Computed values

The jump of one solute Zr atom into a neighboring Al vacancy in Al (Fm-3m) (2.83 Å jump with fractional vector 0, 0.5, 0.5) was studied in LAK + a wind-force scattering model (remark: the same calculation in r2SCAN missed its lab check), where its electron-wind coefficient K, the wind's effective charge times the resistivity (negative if pushed along the electron flow) (current along the jump) equals -703 μΩ cm.